Relaxed structures from a DFT study of a Si vacancy near the interface of SiO2 on 4H-SiC(1-100)

They can include metastable forms and reference structures, such as a clean host or a free molecule. Learned potentials proposed many of the starting structures, and made any amorphous part.

A periodic cell (C80H4O69Si111, net moment 4 μB), relaxed in r2SCAN:
264
Lattice="12.3112 0 0 0 10.0772 0 -0.1149 0.7693 25.09" pbc="T T T"
C 4.63 7.532 0.145
Si 7.653 5.178 0.188
C 7.781 7.078 0.204
C 1.524 7.201 0.209
H 3.046 10.048 0.188
Si 10.782 5.154 0.336
Si 1.538 5.314 0.27
C 10.765 7.044 0.353
Si 3.063 2.772 1.135
C 0.029 4.55 1.147
C 9.2 4.555 1.133
Si 3.072 7.775 1.126
Si 6.203 7.797 1.056
C 6.205 9.694 1.149
Si 0.018 2.665 1.159
Si 6.145 2.684 1.174
Si 9.221 2.711 1.235
C 6.318 4.503 1.236
Si -0.003 7.768 1.163
Si 9.241 7.765 1.196
C 12.26 9.647 1.187
C 3.058 9.655 1.214
C 9.223 9.66 1.176
C 2.881 4.595 1.302
Si 4.622 0.212 2.024
C 1.55 2.086 2.041
C 4.585 2.108 2.016
Si 1.513 0.201 2.054
Si 7.704 0.199 2.096
Si 10.752 0.195 2.096
C 7.688 2.084 2.097
C 10.78 2.091 2.076
Si 0.007 5.211 2.936
Si 6.152 5.241 2.926
Si 9.214 5.222 2.922
C 0.002 7.112 2.929
C 3.082 7.15 2.917
C 6.174 7.137 2.86
C 9.234 7.12 2.949
Si 3.077 5.268 2.981
Si 1.539 2.717 3.824
Si 4.601 2.724 3.809
Si 7.688 2.719 3.848
Si 10.773 2.713 3.84
C 4.616 4.614 3.827
C 7.693 4.608 3.842
C 10.764 4.601 3.816
Si 7.691 7.747 3.818
Si 10.775 7.741 3.833
Si 1.537 7.754 3.823
Si 4.63 7.767 3.786
C 1.523 9.641 3.83
C 4.622 9.653 3.808
C 1.529 4.607 3.863
C 7.696 9.632 3.852
C 10.763 9.63 3.855
Si -0.007 0.193 4.729
Si 3.073 0.195 4.702
Si 6.151 0.198 4.713
Si 9.231 0.192 4.739
C -0.002 2.09 4.72
C 3.071 2.092 4.706
C 6.141 2.093 4.701
C 9.235 2.089 4.731
Si 1.524 5.237 5.633
Si 4.612 5.24 5.601
Si 7.692 5.238 5.611
Si 10.764 5.234 5.601
C 1.532 7.13 5.61
C 4.619 7.136 5.578
C 7.691 7.129 5.598
C 10.77 7.126 5.609
Si -0.013 2.716 6.494
Si 3.064 2.715 6.48
Si 6.147 2.715 6.47
Si 9.235 2.716 6.504
C -0.023 4.605 6.511
C 3.073 4.606 6.507
C 6.144 4.603 6.48
C 9.234 4.605 6.499
Si -0.011 7.752 6.507
Si 3.078 7.753 6.487
Si 6.154 7.756 6.48
Si 9.23 7.754 6.496
C -0.011 9.639 6.505
C 3.068 9.641 6.483
C 6.152 9.643 6.486
C 9.235 9.641 6.51
C 4.609 2.088 7.337
C 1.518 2.089 7.367
C 7.686 2.09 7.364
C 10.773 2.097 7.409
Si 1.527 10.272 7.381
Si 4.609 10.269 7.362
Si 7.691 10.273 7.378
Si 10.771 10.275 7.404
Si 6.14 5.233 8.248
Si -0.033 5.235 8.294
Si 3.071 5.232 8.293
Si 9.229 5.237 8.277
C -0.021 7.128 8.294
C 3.078 7.127 8.275
C 6.16 7.126 8.251
C 9.229 7.13 8.274
Si 1.505 2.706 9.138
Si 4.61 2.713 9.091
Si 7.681 2.716 9.134
C 7.674 4.604 9.111
C 4.612 9.624 9.13
Si 10.769 2.722 9.198
C 1.506 4.596 9.161
C 4.624 4.602 9.18
C 10.744 4.614 9.226
Si 4.636 7.74 9.15
Si 1.53 7.752 9.161
Si 7.691 7.756 9.158
Si 10.747 7.757 9.191
C 1.518 9.638 9.162
C 7.696 9.642 9.151
C 10.772 9.646 9.183
C 3.069 2.055 9.925
C 6.126 2.078 9.971
C 9.212 2.088 10.034
Si 3.076 10.234 10.019
Si 6.144 10.271 10.003
C 0.002 2.106 10.118
Si -0.008 10.279 10.09
Si 9.23 10.282 10.053
Si 1.497 5.242 10.928
Si 7.66 5.241 10.859
C 1.532 7.133 10.939
C 4.674 7.119 10.938
C 7.693 7.14 10.942
Si 4.659 5.226 10.995
Si 10.731 5.265 11.032
C 10.725 7.158 11.001
Si 3.049 2.706 11.623
Si 6.08 2.681 11.726
Si 9.222 2.692 11.809
C 3.045 4.594 11.759
C 9.132 4.569 11.793
Si 3.121 7.702 11.787
Si -0.017 7.772 11.816
Si 6.184 7.806 11.835
C 3.085 9.574 11.806
C 6.149 9.68 11.771
C 9.23 9.699 11.841
Si -0.003 2.762 11.937
C 6.218 4.554 11.871
C -0.033 4.657 11.936
Si 9.187 7.823 11.88
C -0.008 9.634 11.885
C 4.527 2.094 12.605
C 7.615 2.118 12.643
C 1.622 2.056 12.655
C 10.748 2.091 12.727
Si 1.575 10.23 12.694
Si 4.603 10.28 12.664
Si 7.66 10.33 12.683
Si 10.769 10.294 12.79
O 8.703 4.945 13.167
O 3.287 6.928 13.242
O -0.055 7.116 13.319
Si 7.16 4.447 13.54
Si 2.992 5.337 13.467
O 6.388 7.488 13.461
O 8.981 7.561 13.511
Si 0.084 5.516 13.619
H 10.68 2.477 13.754
O 7.316 2.833 13.898
O 2.128 2.526 13.958
Si 3.772 2.774 14.139
H 4.638 9.821 14.069
O 1.562 5.249 14.21
O 1.71 9.733 14.23
O 7.617 9.714 14.196
O 4.005 4.403 14.343
Si 7.659 8.083 14.336
O 10.807 9.806 14.353
O 11.352 5.105 14.779
O 6.644 5.109 14.885
O 4.193 2.071 15.506
O 2.772 7.754 15.737
Si 1.736 9.008 15.67
O 7.64 7.79 15.926
Si 11.166 9.396 15.882
O 0.216 8.509 15.959
Si 11.276 4.684 16.338
O 10.968 3.094 16.407
Si 6.066 5.168 16.391
O 5.046 6.428 16.429
O 9.937 8.665 16.601
O 11.496 0.616 16.764
Si 3.963 7.54 16.826
O 2.244 10.104 16.766
Si 4.148 2.838 16.933
O 5.421 3.807 16.981
O 2.879 3.832 17.078
O 0.388 4.935 17.106
O 10.056 5.44 17.062
O 4.595 9.039 17.104
Si 8.484 8.345 17.234
O 7.353 5.286 17.312
Si 11.614 2.034 17.446
Si 3.551 10.152 17.739
O 0.837 2.439 17.759
Si 1.459 3.935 17.823
O 7.736 9.639 17.92
O 4.126 1.578 17.958
Si 8.753 5.536 18.021
O 3.232 7.098 18.208
O 8.656 7.148 18.35
O 10.867 2.108 18.87
O 8.853 4.366 19.16
O 3.15 9.582 19.204
O 1.729 4.389 19.348
Si 7.954 10.21 19.459
Si 3.29 7.998 19.558
O 9.524 9.785 19.603
O 7.797 1.791 19.735
O 4.757 7.747 20.177
Si 8.468 3.244 20.304
O 11.633 8.146 20.349
O 2.024 7.574 20.44
O 6.951 9.315 20.418
Si 11.148 2.13 20.467
Si 10.609 9.366 20.722
Si 1.068 4.326 20.82
O 0.035 3.102 20.886
O 11.481 10.71 20.995
O 9.785 2.726 21.094
O 0.308 5.74 21.084
Si 0.558 7.343 21.069
Si 6.067 8.081 21.06
O 6.888 6.693 21.261
O 7.712 4.189 21.426
O 2.225 3.97 21.911
O 9.622 8.988 21.936
Si 7.754 5.65 22.168
O 9.204 6.428 22.339
O 5.49 8.439 22.517
O 0.617 7.925 22.565
O 2.94 9.046 23.049
Si 9.349 7.893 23.058
O 4.23 5.014 23.3
Si 2.713 4.38 23.39
Si 1.428 8.824 23.614
Si 4.476 9.094 23.562
O 7.309 5.466 23.729
O 0.782 10.332 23.671
O 4.981 10.655 23.661
O 7.675 0.926 23.85
O 10.518 0.888 23.886
O 1.6 5.471 23.857
O 7.985 8.256 23.907
H 10.711 5.504 24.014
O 10.637 8.132 24.024
Si 6.202 1.175 24.538
Si 12.004 1.056 24.562
Si 9.096 1.222 24.6
O 2.906 3.253 24.571
O -0.056 2.675 24.764
O 6.019 2.78 24.764
O 9.11 2.842 24.823

A periodic cell (C80H4O69Si111, charge +2), relaxed in r2SCAN:
264
Lattice="12.3112 0 0 0 10.0772 0 -0.1149 0.7693 25.09" pbc="T T T"
C 4.923 5.478 0.028
Si 7.631 5.217 0.112
C 4.721 6.984 0.136
H 3.053 9.962 0.137
C 7.792 7.099 0.174
Si 10.719 5.153 0.335
C 1.492 7.183 0.287
Si 1.391 5.346 0.425
C 10.75 7.041 0.375
C 5.904 4.702 0.902
Si 6.03 2.722 1.041
Si 12.261 2.624 1.149
C 9.106 4.552 1.106
Si 3.077 7.696 1.135
Si 6.206 7.769 1.072
C 6.154 9.648 1.14
Si 3.003 2.683 1.232
Si 9.152 2.704 1.195
C 12.262 4.514 1.194
Si 9.222 7.777 1.198
Si 12.261 7.769 1.22
C 3.07 9.579 1.166
C 12.224 9.638 1.189
C 9.181 9.671 1.163
Si 1.495 0.14 2.036
Si 4.594 0.177 2.017
C 1.493 2.059 2.039
C 4.549 2.112 2.013
C 7.572 2.127 2.008
Si 7.646 0.208 2.071
Si 10.703 0.191 2.094
C 10.711 2.085 2.054
Si 6.058 5.261 2.839
Si 2.955 5.193 2.921
Si 9.141 5.224 2.905
C 3.043 7.085 2.891
C 6.139 7.135 2.853
C 9.187 7.116 2.938
Si 12.226 5.193 2.977
C 12.261 7.09 2.953
C 4.537 4.586 3.735
Si 1.476 2.683 3.846
Si 4.558 2.699 3.817
Si 7.611 2.715 3.801
Si 10.707 2.7 3.83
C 1.457 4.57 3.84
C 7.587 4.603 3.75
C 10.677 4.587 3.809
Si 1.489 7.725 3.83
Si 4.59 7.741 3.786
Si 10.72 7.734 3.849
Si 7.654 7.751 3.818
C 1.491 9.614 3.809
C 4.572 9.633 3.789
C 7.648 9.64 3.825
C 10.714 9.622 3.842
Si 3.03 0.173 4.705
Si 6.106 0.184 4.709
Si 9.179 0.188 4.732
Si 12.256 0.171 4.724
C 3.022 2.072 4.692
C 6.09 2.078 4.681
C 9.161 2.085 4.69
C 12.246 2.069 4.703
Si 1.476 5.22 5.629
Si 4.548 5.229 5.569
Si 7.622 5.232 5.569
Si 10.701 5.225 5.602
C 1.493 7.111 5.599
C 4.575 7.12 5.557
C 7.647 7.123 5.577
C 10.722 7.115 5.606
C 6.085 4.591 6.433
Si 3.018 2.699 6.481
Si 6.1 2.702 6.462
Si 9.176 2.707 6.486
Si 12.246 2.702 6.491
C 3.026 4.59 6.478
C 9.165 4.595 6.462
C 12.237 4.592 6.488
Si 3.037 7.739 6.488
Si 6.114 7.745 6.474
Si 9.185 7.746 6.497
Si 12.257 7.739 6.508
C 3.026 9.626 6.472
C 6.109 9.631 6.47
C 9.189 9.634 6.493
C 12.26 9.626 6.49
C 4.565 2.076 7.321
C 7.637 2.08 7.345
C 1.471 2.077 7.352
C 10.719 2.087 7.385
Si 1.484 10.259 7.381
Si 4.569 10.258 7.359
Si 7.649 10.264 7.376
Si 10.727 10.265 7.399
Si 6.095 5.226 8.227
C 6.124 7.117 8.233
Si 3.032 5.222 8.286
Si 9.181 5.23 8.261
Si 12.238 5.225 8.287
C 3.043 7.116 8.262
C 9.19 7.122 8.262
C 12.255 7.117 8.282
Si 1.465 2.697 9.136
Si 4.572 2.704 9.086
Si 7.641 2.708 9.126
C 1.468 4.588 9.145
C 7.629 4.595 9.084
Si 4.605 7.733 9.145
C 4.578 9.616 9.117
C 7.661 9.634 9.141
Si 10.728 2.713 9.19
C 4.587 4.593 9.155
C 10.704 4.605 9.202
Si 1.494 7.743 9.159
Si 7.656 7.75 9.156
Si 10.712 7.749 9.189
C 1.482 9.629 9.152
C 10.738 9.638 9.172
C 3.032 2.048 9.912
C 6.089 2.071 9.957
C 9.174 2.08 10.018
Si 3.042 10.228 10.013
Si 6.11 10.265 10.001
C -0.037 2.099 10.107
Si -0.042 10.271 10.093
Si 9.199 10.274 10.055
Si 7.628 5.237 10.842
Si 1.468 5.236 10.926
C 1.503 7.127 10.931
C 4.652 7.115 10.923
C 7.666 7.135 10.934
Si 4.633 5.222 10.982
Si 10.704 5.259 11.023
C 10.698 7.152 10.991
Si 3.021 2.7 11.619
Si 6.05 2.678 11.719
C 3.022 4.589 11.741
Si 9.193 2.686 11.797
C 9.106 4.562 11.763
Si 3.098 7.701 11.775
Si -0.045 7.765 11.818
Si 6.161 7.804 11.838
C 3.062 9.571 11.788
C 6.124 9.677 11.763
C 9.21 9.696 11.844
Si -0.031 2.756 11.938
C 6.191 4.552 11.851
C 12.25 4.652 11.935
Si 9.162 7.819 11.881
C -0.033 9.628 11.888
C 4.5 2.09 12.592
C 7.588 2.119 12.631
C 1.598 2.049 12.656
C 10.717 2.091 12.72
Si 1.56 10.22 12.697
Si 4.577 10.277 12.657
Si 7.634 10.331 12.681
Si 10.753 10.296 12.811
O 8.688 4.951 13.132
O 3.281 6.931 13.225
O 12.221 7.105 13.317
Si 7.146 4.457 13.52
Si 2.991 5.34 13.453
O 6.376 7.499 13.464
O 8.966 7.564 13.511
Si 0.077 5.51 13.633
H 10.645 2.489 13.743
O 7.293 2.844 13.881
O 2.112 2.527 13.954
Si 3.757 2.778 14.133
H 4.611 9.815 14.059
O 1.566 5.255 14.193
O 1.739 9.699 14.218
O 7.599 9.722 14.194
O 4.006 4.405 14.321
Si 7.65 8.092 14.345
O 10.843 9.851 14.388
O 6.654 5.149 14.856
O 11.42 5.092 14.853
O 4.2 2.082 15.495
O 2.826 7.724 15.744
Si 1.791 8.984 15.666
O 7.665 7.821 15.941
Si 11.221 9.424 15.915
O 0.263 8.52 15.97
Si 11.416 4.694 16.423
Si 6.165 5.151 16.394
O 11.105 3.107 16.514
O 5.115 6.385 16.512
O 9.983 8.683 16.613
O 2.322 10.089 16.742
O 11.565 0.615 16.85
Si 4.014 7.505 16.842
Si 4.263 2.835 16.927
O 5.576 3.749 16.947
O 3.06 3.897 17.147
O 4.656 9.002 17.114
O 0.535 4.937 17.2
O 7.507 5.247 17.244
O 10.218 5.479 17.151
Si 8.534 8.353 17.242
Si 11.81 2.037 17.5
O 1.058 2.421 17.709
Si 3.626 10.146 17.714
O 4.23 1.56 17.935
Si 1.631 3.93 17.875
Si 8.86 5.542 18.023
O 7.823 9.647 17.981
O 3.251 7.096 18.228
O 8.697 7.149 18.355
O 11.213 2.184 18.995
O 8.957 4.381 19.179
O 3.208 9.601 19.193
O 1.919 4.297 19.44
Si 3.377 8.025 19.546
Si 8.102 10.211 19.501
O 9.683 9.811 19.611
O 7.999 1.788 19.817
O 4.883 7.791 20.095
Si 8.672 3.249 20.328
O 11.777 8.173 20.357
O 2.175 7.62 20.539
O 7.1 9.317 20.495
Si 11.422 2.192 20.594
Si 10.758 9.401 20.736
Si 1.336 4.355 20.936
Si 6.182 8.052 21.005
O 11.626 0.654 21.095
O 10.033 2.835 21.125
O 0.485 5.731 21.103
Si 0.68 7.345 21.075
O 0.363 3.076 21.16
O 7.005 6.656 21.177
O 7.874 4.158 21.463
O 9.746 8.998 21.934
O 2.611 4.319 22.062
Si 7.86 5.644 22.119
O 9.277 6.444 22.38
O 5.526 8.236 22.491
O 0.632 7.849 22.609
Si 9.409 7.928 23.051
O 2.959 8.871 23.17
Si 2.905 4.665 23.602
Si 4.517 8.813 23.566
O 7.303 5.489 23.667
Si 1.413 8.756 23.656
O 0.801 10.275 23.712
O 4.979 10.377 23.744
O 7.637 0.913 23.844
O 10.5 0.877 23.883
O 8.023 8.297 23.886
H 10.708 5.491 24.024
O 1.634 5.528 24.063
O 4.245 5.64 24.067
O 10.672 8.149 24.058
Si 6.159 1.085 24.525
Si 11.988 1.021 24.551
Si 9.067 1.216 24.577
O 5.87 2.695 24.688
O 2.993 3.445 24.685
O -0.061 2.643 24.758
O 9.071 2.84 24.783

A periodic cell (C80H4O69Si111, charge +1, net moment 1 μB), relaxed in r2SCAN:
264
Lattice="12.3112 0 0 0 10.0772 0 -0.1149 0.7693 25.09" pbc="T T T"
Si 7.607 5.2 0.129
C 4.856 5.478 0.075
C 4.683 7.035 0.143
H 3.046 9.982 0.146
C 7.78 7.094 0.173
Si 10.719 5.154 0.341
C 1.486 7.191 0.288
Si 1.387 5.356 0.408
C 10.746 7.043 0.376
C 5.951 4.692 0.919
Si 6.184 7.771 1.046
Si 6.028 2.751 1.056
C 9.121 4.554 1.108
Si 3.096 7.703 1.119
C 6.149 9.657 1.143
Si 12.264 2.628 1.153
Si 3 2.736 1.246
Si 9.153 2.71 1.2
C 12.267 4.518 1.192
Si 9.209 7.772 1.191
Si 12.26 7.771 1.215
C 3.056 9.593 1.174
C 12.219 9.64 1.193
C 9.176 9.669 1.167
Si 1.495 0.151 2.034
Si 4.585 0.188 2.012
C 1.491 2.064 2.045
C 4.544 2.116 2.02
C 7.576 2.127 2.017
Si 7.639 0.211 2.069
Si 10.699 0.19 2.093
C 10.711 2.084 2.059
Si 6.055 5.24 2.814
C 6.135 7.127 2.841
Si 2.955 5.173 2.891
Si 9.14 5.219 2.899
C 3.036 7.077 2.883
C 9.185 7.113 2.936
Si 12.229 5.192 2.974
C 12.258 7.089 2.953
C 4.535 4.584 3.74
Si 1.472 2.684 3.843
Si 4.556 2.699 3.812
Si 7.612 2.715 3.8
Si 10.706 2.699 3.829
C 1.456 4.57 3.844
C 7.59 4.601 3.756
C 10.679 4.586 3.812
Si 1.494 7.719 3.819
Si 4.586 7.73 3.769
Si 7.645 7.744 3.804
Si 10.717 7.731 3.842
C 1.488 9.612 3.81
C 4.568 9.627 3.788
C 7.645 9.635 3.825
C 10.711 9.619 3.844
Si 3.028 0.17 4.698
Si 6.102 0.179 4.702
Si 9.175 0.184 4.727
Si 12.256 0.168 4.72
C 3.019 2.07 4.695
C 6.089 2.075 4.683
C 9.161 2.082 4.695
C 12.244 2.066 4.708
Si 1.476 5.218 5.621
Si 4.545 5.226 5.556
Si 7.621 5.229 5.56
Si 10.701 5.222 5.597
C 1.491 7.109 5.598
C 4.573 7.118 5.554
C 7.644 7.121 5.575
C 10.72 7.112 5.606
C 6.082 4.589 6.433
Si 3.017 2.697 6.475
Si 6.098 2.7 6.456
Si 9.175 2.704 6.482
Si 12.245 2.7 6.488
C 3.024 4.588 6.48
C 9.165 4.593 6.465
C 12.236 4.59 6.49
Si 3.036 7.736 6.479
Si 6.11 7.742 6.465
Si 9.181 7.743 6.489
Si 12.256 7.736 6.502
C 3.024 9.624 6.472
C 6.107 9.628 6.469
C 9.187 9.631 6.494
C 12.258 9.623 6.49
C 4.564 2.074 7.321
C 7.636 2.078 7.346
C 1.469 2.075 7.354
C 10.718 2.085 7.388
Si 1.482 10.257 7.376
Si 4.567 10.255 7.353
Si 7.647 10.261 7.37
Si 10.725 10.263 7.394
Si 6.094 5.223 8.219
C 6.123 7.115 8.231
Si 3.031 5.22 8.279
Si 9.18 5.227 8.256
Si 12.237 5.223 8.282
C 3.042 7.114 8.261
C 9.189 7.12 8.261
C 12.254 7.115 8.282
Si 1.464 2.695 9.132
Si 4.571 2.702 9.081
Si 7.64 2.706 9.121
C 1.467 4.586 9.146
C 7.628 4.594 9.084
Si 4.604 7.73 9.139
C 4.577 9.614 9.116
C 7.66 9.632 9.141
Si 10.726 2.712 9.186
C 4.586 4.591 9.155
C 10.703 4.603 9.203
Si 1.494 7.74 9.154
Si 7.654 7.747 9.15
Si 10.71 7.747 9.184
C 1.481 9.627 9.152
C 10.736 9.636 9.172
C 3.031 2.047 9.913
C 6.087 2.069 9.957
C 9.173 2.078 10.018
Si 3.042 10.226 10.008
Si 6.109 10.263 9.996
C -0.038 2.097 10.108
Si -0.043 10.269 10.089
Si 9.198 10.272 10.051
Si 7.628 5.235 10.838
Si 1.467 5.235 10.922
C 1.502 7.126 10.931
C 4.651 7.114 10.922
C 7.665 7.134 10.933
Si 4.633 5.22 10.976
Si 10.703 5.257 11.019
C 10.697 7.15 10.991
Si 3.02 2.699 11.616
Si 6.049 2.677 11.715
C 3.021 4.588 11.74
Si 9.192 2.685 11.793
C 9.105 4.561 11.763
Si 3.098 7.7 11.771
Si -0.046 7.763 11.815
Si 6.161 7.802 11.836
C 3.061 9.569 11.787
C 6.123 9.676 11.762
C 9.209 9.695 11.843
Si -0.032 2.755 11.934
C 6.191 4.551 11.85
C 12.249 4.65 11.935
Si 9.162 7.817 11.877
C -0.033 9.626 11.887
C 4.499 2.09 12.592
C 7.587 2.119 12.63
C 1.597 2.048 12.655
C 10.716 2.09 12.718
Si 1.559 10.219 12.694
Si 4.577 10.277 12.654
Si 7.634 10.331 12.677
Si 10.753 10.295 12.808
O 8.687 4.949 13.132
O 3.281 6.931 13.224
O 12.221 7.103 13.317
Si 2.991 5.34 13.448
Si 7.145 4.456 13.517
O 6.377 7.5 13.465
O 8.967 7.564 13.51
Si 0.078 5.508 13.631
H 10.644 2.487 13.741
O 7.293 2.843 13.881
O 2.111 2.526 13.954
Si 3.756 2.779 14.132
H 4.611 9.816 14.057
O 1.567 5.256 14.191
O 1.74 9.701 14.217
O 7.599 9.724 14.192
O 4.005 4.406 14.32
Si 7.652 8.094 14.344
O 10.845 9.853 14.388
O 6.653 5.148 14.854
O 11.425 5.09 14.854
O 4.197 2.089 15.497
O 2.83 7.729 15.746
Si 1.795 8.989 15.666
O 7.67 7.826 15.94
Si 11.224 9.429 15.915
O 0.267 8.525 15.972
Si 11.42 4.697 16.426
Si 6.167 5.156 16.392
O 11.106 3.11 16.519
O 5.119 6.393 16.506
O 9.988 8.686 16.611
O 2.326 10.096 16.74
O 11.569 0.622 16.846
Si 4.019 7.512 16.844
Si 4.26 2.842 16.93
O 5.573 3.757 16.946
O 10.218 5.487 17.142
O 4.66 9.011 17.108
O 3.056 3.903 17.155
O 0.536 4.94 17.207
O 7.509 5.252 17.24
Si 8.538 8.359 17.243
Si 11.81 2.041 17.507
O 1.059 2.425 17.714
Si 3.629 10.15 17.716
O 4.231 1.565 17.935
Si 1.63 3.936 17.893
Si 8.863 5.544 18.022
O 7.831 9.654 17.977
O 3.262 7.103 18.229
O 8.7 7.152 18.352
O 11.211 2.184 18.998
O 8.965 4.377 19.165
O 3.21 9.604 19.191
O 1.918 4.301 19.452
Si 8.106 10.215 19.506
Si 3.382 8.029 19.554
O 9.687 9.812 19.611
O 8.003 1.794 19.811
O 4.888 7.8 20.097
Si 8.672 3.257 20.329
O 11.779 8.178 20.355
O 2.171 7.622 20.529
O 7.101 9.325 20.487
Si 11.423 2.198 20.601
Si 10.759 9.403 20.743
Si 1.345 4.362 20.961
Si 6.18 8.066 21.024
O 11.625 0.66 21.094
O 10.032 2.842 21.124
O 0.482 5.738 21.101
Si 0.68 7.35 21.081
O 0.36 3.083 21.158
O 7.002 6.669 21.185
O 7.87 4.174 21.445
O 9.747 9.004 21.937
O 2.604 4.325 22.072
Si 7.861 5.655 22.126
O 9.287 6.453 22.351
O 5.529 8.286 22.492
O 0.637 7.868 22.606
Si 9.413 7.924 23.052
O 2.962 8.896 23.163
Si 2.946 4.709 23.612
Si 4.522 8.836 23.594
O 7.337 5.484 23.667
Si 1.423 8.767 23.662
O 0.793 10.282 23.712
O 4.967 10.417 23.739
O 7.63 0.92 23.85
O 10.493 0.876 23.886
O 8.03 8.288 23.882
H 10.709 5.498 24.026
O 4.275 5.639 23.971
O 1.628 5.535 24.055
O 10.679 8.143 24.055
Si 6.149 1.106 24.533
Si 11.982 1.024 24.557
Si 9.061 1.217 24.584
O 5.879 2.715 24.704
O 2.979 3.475 24.702
O -0.071 2.645 24.762
O 9.074 2.841 24.79
